Simulation summary

compound  symmetry  method  result
beryllium cadmium zinc selenide (Be2CdZn2Se5)  No. 160  SevenNet-l3i5 (machine-learned potential)  C44 19.79 GPa; ν (Hill average) 0.323; v_L (polycrystal) 4.246 km s⁻¹; speed of sound (shear waves, polycrystal) 2.173 km s⁻¹; Debye temperature derived from elastic moduli 257.4 K
copper indium aluminum selenide (Cu2InAlSe4)  No. 121  PET-OMat-S (machine-learned potential)  C44 32.76 GPa; ν (Hill average) 0.322; v_L (polycrystal) 4.197 km s⁻¹; speed of sound (shear waves, polycrystal) 2.152 km s⁻¹; Debye temperature derived from elastic moduli 249.9 K
iridium copper zinc silicide (IrCuZn4Si2)  No. 187  PET-OMAD-S (machine-learned potential)  C44 22.46 GPa; ν (Hill average) 0.369; v_L (polycrystal) 4.606 km s⁻¹; speed of sound (shear waves, polycrystal) 2.097 km s⁻¹; Debye temperature derived from elastic moduli 290.3 K
rubidium cesium zinc phosphide (RbCsZn2P2)  No. 164  SevenNet-0 (machine-learned potential)  C44 10.70 GPa; ν (Hill average) 0.278; v_L (polycrystal) 3.540 km s⁻¹; speed of sound (shear waves, polycrystal) 1.963 km s⁻¹; Debye temperature derived from elastic moduli 215.4 K
La5LuIn2N2  I4/mmm  SevenNet-0 (machine-learned potential)  C44 21.02 GPa; ν (Hill average) 0.350; v_L (polycrystal) 3.823 km s⁻¹; speed of sound (shear waves, polycrystal) 1.835 km s⁻¹; Debye temperature derived from elastic moduli 207.3 K
CaTl2O2  R-3m  PET-OMAD-S+D3(BJ) (machine-learned potential)  C44 19.55 GPa; ν (Hill average) 0.294
cobalt aluminum gallium germanide (Co4Al3GaGe4)  No. 107  PET-OMat-S (machine-learned potential)  C44 57.01 GPa; ν (Hill average) 0.279; v_L (polycrystal) 5.532 km s⁻¹; speed of sound (shear waves, polycrystal) 3.064 km s⁻¹; Debye temperature derived from elastic moduli 417.7 K
calcium zinc selenide (CaZnSe2)  No. 166  HISS  C44 19.87 GPa
Sr3PtO4  I4/mmm  SOGGA11  C44 -10.15 GPa
CaLaNO  R3m  PET-OMat-S (machine-learned potential)  C44 48.58 GPa; ν (Hill average) 0.266; v_L (polycrystal) 5.784 km s⁻¹; speed of sound (shear waves, polycrystal) 3.264 km s⁻¹; Debye temperature derived from elastic moduli 422.2 K
CdZn3STe3  No. 160  Stillinger-Weber (force field)  C44 22.17 GPa; ν (Hill average) 0.319; v_L (polycrystal) 4.204 km s⁻¹; speed of sound (shear waves, polycrystal) 2.166 km s⁻¹; Debye temperature derived from elastic moduli 239.5 K
Hf3ZrCN2  No. 107  MACE-MPA-0 (machine-learned potential)  C44 126.7 GPa; ν (Hill average) 0.252; v_L (polycrystal) 5.810 km s⁻¹; speed of sound (shear waves, polycrystal) 3.344 km s⁻¹; Debye temperature derived from elastic moduli 462.6 K